Calculated properties

| Crystal | Space group | System | expt. | Theory | Remark | Result |
|---|---|---|---|---|---|---|
| half-Heusler TiPtGe | F-43m | Cr_Ti center, site fraction 1/8 | - | HSE | - | computed largest Eg near the Fermi energy 0.723 eV; computed HOMO-LUMO gap 0.723 eV; net spin magnetic moment per cell 2 μB; highest spin moment of any atom 3.234 μB |
| trigonal Al4P2AsSb | P3m1 | neutral V_Al center (next to 1 As and 3 Sb), 72 atoms/cell | - | OFR2 | doubtful: the moment doesn't fit the electron count, so bands are partly filled on this k-mesh | computed largest Eg near the Fermi energy 0.253 eV; computed HOMO-LUMO gap 0.000 eV |
| wakefieldite (yttrium vanadate) | - | W_V center, site fraction 1/6 | undoped YVO4 (I41/amd): band gap 3.8 eV | r²SCAN | - | computed largest Eg near the Fermi energy 3.383 eV; computed HOMO-LUMO gap 0.000 eV |
| CaRuO4 | I41 | neutral Ca vacancy, 24-atom cell | - | GGA-PBEsol | - | computed largest Eg near the Fermi energy 1.561 eV; computed HOMO-LUMO gap 0.000 eV |
| In2Al3Sb5 | I-4m2 | - | - | HSE | - | computed largest Eg near the Fermi energy 1.345 eV; computed HOMO-LUMO gap 1.345 eV |
| tetragonal Ga3AlAs4 | P-4m2 | - | Ga0.75Al0.25As (alloy, F-43m): band gap 1.81 eV (film, 300 K, direct, reflectivity) | GGA-PBEsol | - | computed largest Eg near the Fermi energy 0.708 eV; computed HOMO-LUMO gap 0.708 eV |
| chalcopyrite AgInS2 | I-42d | - | band gap 1.87 eV (chalcopyrite, direct) | r2SCAN+rVV10 | - | computed largest Eg near the Fermi energy 0.769 eV; computed HOMO-LUMO gap 0.769 eV |
| rhombohedral K2SrSnBr6 | R3 | Te_Br center (site 2 of 2), 16.7% Te doping | - | rSCAN | doubtful: the moment doesn't fit the electron count, so bands are partly filled on this k-mesh | computed largest Eg near the Fermi energy 0.553 eV; computed HOMO-LUMO gap 0.000 eV |